First-principles data

Crystal & Symmetry & Case & Theory & Result \\
\hline
Ba2ScAsO6 & Fm-3m, No. 225 & at a temperature of 600 K & r2SCAN & κ_lat 4.8 W/(m·K); lattice thermal conductivity κ_pure of isotopically pure material 4.9 W/(m·K); κ_lat (grain size 100 nm) 3.6 W/(m·K); lattice thermal diffusivity αL 1.6 mm²/s; constant-volume heat capacity 3.04 MJ/(m³ K); anharmonic phonon line width in % of frequency (heat-capacity-weighted average) 4.1 \\
Ba2MoO5 & Pna2_1, No. 33 & at a temperature of 300 K & r2SCAN & a-axis lattice thermal conductivity 1.2 W/(m·K); κph ∥ b 1.2 W/(m·K); lattice thermal conductivity along the c axis 1.8 W/(m·K) \\
Sr2CuTeO6 & I4/m & at 300 K & r2SCAN & a-axis lattice thermal conductivity 2.9 W/(m·K); κph ∥ b 2.9 W/(m·K); lattice thermal conductivity along the c axis 2.3 W/(m·K) \\
In3GaO6 & R-3, No. 148 & at a temperature of 600 K & r2SCAN & κ_lat 5.6 W/(m·K); lattice thermal conductivity κ_pure of isotopically pure material 5.6 W/(m·K); κ_lat (grain size 100 nm) 3.8 W/(m·K); lattice thermal diffusivity αL 1.8 mm²/s; constant-volume heat capacity 3.18 MJ/(m³ K); anharmonic phonon line width in % of frequency (heat-capacity-weighted average) 4.5 \\
K2HgO2 & I4/mmm, No. 139 & at a temperature of 300 K & r2SCAN & κ_lat 3.4 W/(m·K); lattice thermal conductivity κ_pure of isotopically pure material 3.4 W/(m·K); κ_lat (grain size 100 nm) 2.3 W/(m·K); lattice thermal diffusivity αL 2.0 mm²/s; constant-volume heat capacity 1.74 MJ/(m³ K); anharmonic phonon line width in % of frequency (heat-capacity-weighted average) 4.0 \\
TlHoSe2 & R-3m, No. 166 & at a temperature of 600 K & r²SCAN+rVV10 & a-axis lattice thermal conductivity 0.82 W/(m·K); κph ∥ b 0.82 W/(m·K); lattice thermal conductivity along the c axis 0.61 W/(m·K) \\
BaZnMnSe3 & Cmcm, No. 63 & at a temperature of 300 K & r²SCAN+rVV10 & κ_lat 1.2 W/(m·K); lattice thermal conductivity κ_pure of isotopically pure material 1.2 W/(m·K); κ_lat (grain size 100 nm) 1.0 W/(m·K); lattice thermal diffusivity αL 0.72 mm²/s; constant-volume heat capacity 1.63 MJ/(m³ K); anharmonic phonon line width in % of frequency (heat-capacity-weighted average) 4.3 \\
willemite-type Zn2GeO4 & - & at a temperature of 600 K & r2SCAN & κ_lat 2.5 W/(m·K); lattice thermal conductivity κ_pure of isotopically pure material 2.5 W/(m·K); κ_lat (grain size 100 nm) 2.1 W/(m·K); lattice thermal diffusivity αL 0.87 mm²/s; constant-volume heat capacity 2.86 MJ/(m³ K); anharmonic phonon line width in % of frequency (heat-capacity-weighted average) 4.2 \\